Within TASK, interstitial O near the a-HfO2/a-InGa3Zn2O8 interface (in a-HfO2, 0.0 Å from interface 2, bonded to 2 O when q = +2 and to 2 Hf + 1 In + 1 Zn when q = -2) (remark: one site in one model; a metastable level in HSE06; the glass itself may hold the carrier; includes a wider rearrangement of the stack; the defect moves or rebonds away from this site; not converged with the cell's size; the same calculation in HSE06 missed its lab check) is found to have an Et − Ev (-1/-2), a-InGa3Zn2O8 of 0.21 eV.

Within LAK on r²SCAN geometries, an In atom (with a share of the trapped electrons; neighbours O at 2.13, 2.19, 2.21 and 2.24 Å; nearest metal In at 2.87 Å; 4.19 Å from the defect) at interstitial H (charge -1; as a hydroxyl; nearest metals In at 2.5 Å, In at 2.5 Å, Zn at 2.5 Å, In at 2.8 Å and In at 3.0 Å) in In-Ga-Zn oxide (amorphous, 4:1:1 metal atomic ratio) (remark: such values missed their lab check, which had only other elements; a learned potential made the glass; metals trap two of the electrons, and in HSE06 such forms are almost never as stable as charge +1; includes a lasting rearrangement of the glass; the sign means little, as η is near 1) is found to have a ¹¹⁵In nuclear quadrupole coupling constant (C_Q) of 127 MHz and an EFG asymmetry parameter η of 0.90.

Within ωB97M-V//ωB97X-D3(BJ), the reactant complex of the gas-phase protolysis Ir(Me-amd)(CO)2 + HCOOH → Ir(HCOO)(CO)2 + HMe-amd (singlet; HMe-amd: N,N'-dimethylacetamidine, Me-amd: N,N'-dimethylacetamidinate) (remark: not checked against measurements) is found to have an enthalpy relative to the separated reactants at 298 K of -40.3 kJ mol⁻¹.

Within PBEsol on r²SCAN geometries, the recoil ejection of NH3 from the surface of AlN(0001), with NH2 on three in four of the top Al atoms and NH3 on the rest (kick along the outward normal to the group NH3 as a whole, which has 1 N-Al bond to the surface and whose N lies 0.61 Å below the highest atom, 1.00 nm² cell at 0 K) (remark: not checked against measurements) is found to have a frozen-geometry removal energy E_rem of neutral NH3 of 2.43 eV.

Within HSE06 ΔSCF on r²SCAN+rVV10 geometries, a Cu atom (in CHCuO2; bonded to 2 O and C, and to 2 O of the surface) of the adsorbed product of the step O-Cu(hfac)* + HCOOH → O-Cu(O2CH)* + Hhfac (earlier: Cu(hfac)2 binds at O-H and loses hfac as Hhfac) on α-cristobalite SiO2(101) surface with 4.9 single silanol groups per nm² (coverage = 0.61/nm2) (remark: its lab check passed, but had no case like this; its calibration, in a metal, may not carry over; the product may have lower forms; less sure, as electrons probably drifted into a level that the hole pulls down; about the mean of a spin-split line; less sure for a transition metal in a compound) is found to have a Cu 2p3/2 BE (vs. E_vac of the adsorbate-free surface, one-point calibration to experiment) of 940.70 eV.

outward migration of fluorine at the Al/Ir-terminated (110) surface of IrAl (adsorbate density 5.9 F nm⁻² (3/cell), subsurface-to-surface path of the weakest-bound atom between its lowest-energy sites, initial depth up to 2.15 Å, remaining adsorbates on the surface) was studied in r²SCAN+rVV10 on rescaled rev-vdW-DF2 geometries (remark: not checked against measurements; a whole plane shifted sideways, so it may depend on the slab's size; the saddle leads to a state with another adatom moved), where its overall activation barrier Ea (not ZPE-corrected) equals 0.08 eV.

AlN (P63mc) with Si on 2.78% of the Al sites (1.3×10²¹ cm⁻³) (periodic array of neutral dopants, at the undoped r2SCAN lattice, site symmetry m, no spin-orbit coupling) was studied in HSE06 on r²SCAN geometries (remark: not checked against measurements; another form is close in energy, and other methods may prefer it), where its energy shift upon doping of the lowest majority-spin level of the split conduction band minimum equals -1.216 eV, its spectral weight of the lowest CBM-derived majority-spin level equals 17 %, its energy shift upon doping of the second-lowest majority-spin level of the split conduction band minimum equals 0.037 eV and its second-lowest split CB-edge level spectral weight, majority spin equals 79 %.

Within HSE, a Si atom (bonded to 1 H at 1.61 Å and 3 Si at 2.33 to 2.38 Å; bonded to the added H; 2.2 Å into the Si from the interface) at B on Si's site with added H (charge 0; 3.5 Å into the Si from the interface) in a stack of SiO2/Si(001) (remark: one small model of the interface) is found to have an IAO partial charge on Si in the ground state of 0.17 e.

Within LAK on r²SCAN geometries, a Ga atom (neighbours O at 1.83, 1.83 and 1.94 Å; H at 1.60 Å; nearest metal Zn at 2.80 Å; 1.6 Å from the defect) at an O vacancy holding one H (charge +1; as H on metal; the missing O was bonded to 2 Ga and 2 Zn; nearest metals Ga at 2.2 Å, Zn at 2.4 Å, Ga at 2.4 Å, Zn at 2.6 Å and Ga at 3.5 Å) in amorphous Ga-Zn oxide (Ga:Zn = 2:1) (remark: such values missed their lab check; a learned potential made the glass) is found to have a C_Q(⁷¹Ga) of 25.6 MHz and an EFG asymmetry parameter η of 0.43.

Within TASK on r²SCAN geometries, InAs (F-43m) with Sn on 3.12% of the As sites (5.6×10²⁰ cm⁻³) (periodic array of neutral dopants, at the undoped r2SCAN+rVV10 lattice, no spin-orbit coupling) (remark: not checked against measurements) is found to have a number of mobile holes per impurity atom of 1.

Within harmonic transition-state theory on optB88-vdW//rev-vdW-DF2, the reaction SiH3CH3* → SiH2CH3* + H* on Si-terminated IrSi(011) (axes b < a < c) precovered with 8.9 CH3 per nm² (in-plane cell area 1.57 nm²) (remark: the same calculation in rev-vdW-DF2 missed its lab check on clean surfaces' barriers; the layer rearranges into a lower form than its reference; the layer has a lower arrangement that the search missed; counts from the reactant's rearranged layer; the top may be too high, as its layer is in a higher form than the reactant's) is found to have a log10 of the rate constant of the forward reaction in s⁻¹ at 200 °C of -12.8, a log10 of the rate constant of the forward reaction in s⁻¹ at 300 °C of -8.7 and a log10 of the rate constant of the forward reaction in s⁻¹ at 400 °C of -5.8.

The Hf_Al–V_Al pair in sapphire (alumina) (charge -1, spin 1/2, about C1 symmetry, nucleus: Al with 6 O at 1.88 to 1.94 Å, part of the defect, 3.66 Å from the atom with the most spin) was studied in HSE, where its aluminum-27 nuclear quadrupole coupling eQV_zz/h equals 4.03 MHz, its EFG asymmetry parameter η equals 0.37 and its ∫(ρ↑ − ρ↓) dV over the atom's Voronoi cell equals 0.000 electrons.